| formula | space group | system | method | remark | result |
|---|---|---|---|---|---|
| scission of the In-N bond in [In(OH)3-NH2]⁻ (a model cluster for InN in alkaline media) by HF2⁻ in aqueous solution | - | 3 further explicit waters, etchant at 1 mol/L, a path on which the metal first binds the new group | PBE0-D3(BJ)/SMD//B3LYP-D4 | this method missed its lab check; continuum solvation is poor at so high a charge; includes the metal's uptake of water; the metal may hold too few waters | relative Gibbs energy of intermediate 1 (bond intact, new group other than H2O on the metal center, 25 °C, separated reactants = 0) -64.9 kJ/mol |
| amorphous Si3N4 surface terminated with 4.3 NH2 and 4.3 NH groups per nm² | - | band of the antisymmetric N-C stretch of CH3 bonded to N (mixed with the rock of CH3 bonded to N; the lower in wavenumber of 2 such; one mode per cell) at the reacting site after the step N-H* + Hf(NMe2)4 → N-Hf(NMe2)3* + HNMe2, 1.2 nm² cell | rev-vdW-DF2 | not checked against measurements; one small patch, and a learned potential made the glass; the product may have lower forms | out-of-plane IR intensity per cell 0.8 km/mol |
| Mg4 cluster on Rh(111) | - | lowest heaped or upright form | PBEsol | - | shortest Mg-Mg internuclear distance in the cluster 3.08 Å; d_min(Rh_surf) 2.51 Å; total Bader charge of the cluster 3.14 e; cluster-projected net spin moment, Hirshfeld scheme 0.0 μ_B; cluster adhesion energy referenced to the unrelaxed gas-phase cluster in its supported shape (positive means bound) 7.00 eV |
| Mg1 Se8 Zn7 | F-43m, #216 | Mg-site Rh, an ordered alloy | r2SCAN | - | QTAIM charge of the Rh atom with the defect in the +2 charge state 0.39 e; QTAIM charge of the Rh atom with the defect in the +1 charge state 0.40 e; QTAIM charge of the Rh atom with the defect in the 0 charge state 0.43 e; QTAIM charge of the Rh atom with the defect in the -1 charge state 0.22 e |
| bare α-quartz SiO2(0001), closed by siloxane bridges | - | band of the antisymmetric C-H stretch of CH3 bonded to Si (6 modes per cell) at the reacting site after the step SiMe3(NMe2) → SiMe3* + NMe2*, 1.4 nm² cell | PBEsol | the product may have lower forms | bond length averaged over the stretching bonds 1.103 Å |
| O-deficient, N-doped monoclinic Hf0.5Zr0.5O2 (P21/c), 3.12% of anion sites holding N and 1.56% of O sites empty for charge neutrality | - | clamped to the polar phase's (111) plane at +2% biaxial strain, in its own lowest orientation, one quasi-random Hf16Zr16O61N2 cell | r2SCAN | not checked against measurements | calculated E_gap (counting any defect levels) 3.83 eV |
| adsorbed NH3 on Al-terminated Ni2Al3(10-11) | - | - | rev-vdW-DF2 | this method missed its lab check on binding energies | Gibbs adsorption energy within the harmonic approximation at 200 °C and 10 Pa 0.00 eV; Gibbs adsorption energy within the harmonic approximation at 300 °C and 10 Pa 0.21 eV; Gibbs adsorption energy within the harmonic approximation at 400 °C and 10 Pa 0.42 eV |
| bare GaN(10-10) slab | - | etch step *GaBr + HBr(g) → *GaBr-Br + H (on 1 N), where Br is shared with Ga (HBr splitting its H-Br bond; once the site has reacted with 1 HBr), 0.99 nm² cell | RPBE//r2SCAN+rVV10 | not checked against measurements; a barrierless path may exist; the molecule first splits at other atoms; the saddle may be that of another motion | barrier height referenced to an intermediate 0.38 eV; ΔE‡ measured from the separated reactants -0.08 eV |
| Al3 Ga1 P4 | P-43m, #215 | interstitial W atom, an ordered alloy | r2SCAN | - | r_min(W–Ga), charge state q = +3 2.60 Å; r_min(W–Ga), charge state q = +2 2.52 Å; r_min(W–Ga), charge state q = +1 2.51 Å; r_min(W–Ga), charge state q = 0 2.48 Å |
| amorphous oxide of Ga and Zn in the atomic ratio 1:1 | - | O atom (of a hydroxyl; neighbours Ga at 1.88 Å (which has 5 O), Zn at 2.02 Å (4 O); H at 0.994 Å; 0.99 Å from the defect) at interstitial H (charge +1; as a hydroxyl; nearest metals Zn at 2.2 Å, Ga at 2.3 Å, Zn at 2.4 Å, Zn at 2.6 Å and Ga at 2.6 Å), 1 eV broadening, energy scale calibrated to ZnO's measured peak | r2SCAN with half a core hole | not checked against measurements; a learned potential made the glass | maximum cross section σ_max of the sole O K-edge absorption peak 1.48 Mb |
| Al3 As4 In1 | P-43m, #215 | interstitial Zn atom, an ordered alloy | r2SCAN with HSE06 band edges | a lower state may be missing | zero-phonon line energy E_ZPL for capture of a hole by the defect with charge 0 1.19 eV; reorganization energy for hole capture by the q = 0 defect 0.20 eV; PL FWHM (300 K, hole capture, initial charge 0) 0.25 eV |
| In vacancy decorated with 2 H atoms near the amorphous HfO2/amorphous In2O3 interface | - | 0.8 Å into the amorphous In2O3 from interface 1 | r2SCAN | one site in one model; includes a wider rearrangement of the stack; not checked against measurements | H binding energy, positive when bound, referenced to 2 separate H_i 4.9 Å into a-In2O3, EF at the VBM of a-In2O3 -0.98 eV |